Simulation summary

compound & space group & case & theory & remark & ionization potential (IP) [eV] \\
\hline
Al$_{2}$GaTe$_{3}$ & C2/m, no. 12 & two-dimensional crystal, 1-layer-thick film & LDA & - & 5.0 \\
AsO$_{6}$SbSr & P312, no. 149 & (11$\bar{2}$0) face, 7.7 Å thick film & PBEsol & - & 7.1 \\
Pb$_{2}$SSe & I4$_{1}$/amd, no. 141 & (110) face, 4.2 Å thick film & PBEsol & - & 4.8 \\
Pb$_{5}$S$_{2}$Se$_{3}$ & Immm, no. 71 & (001) face, 10.6 Å thick film & HSE06 & - & 4.5 \\
ScPS4 & P-1 & sheet, 1 layer & rVV10 & - & 6.6 \\
Al2Si2P3Br3 & P31m & sheet, 1 layer & HSE06+D3 & doubtful & 6.6 \\
At$_{3}$In & C2/m, no. 12 & two-dimensional crystal, 1-layer-thick film & rVV10 & - & 5.8 \\
La2PbI2 & R-3m & sheet, 1 layer & r²SCAN+rVV10+SOC & - & 4.2 \\
NiGaO3 & - & (001) film, about 9 Å thick ({0001} on the underlying hexagonal axes) & PBEsol & - & 5.3 \\
F$_{6}$PdTl$_{2}$ & Fm$\bar{3}$m, no. 225 & (110) face, 6.0 Å thick film & HSE06 & - & 8.4 \\
CaSn$_{2}$Te$_{3}$ & - & thin (001)-oriented layer, thickness ≈ 13 Å, indexed as {110} in the underlying cubic cell, Se substituted for the outermost Te & r2SCAN & - & 5.3 \\
Al$_{3}$As$_{4}$Ga$_{2}$P & R3m, no. 160 & (11$\bar{2}$0) face, 4.0 Å thick film & PBEsol & - & 5.6 \\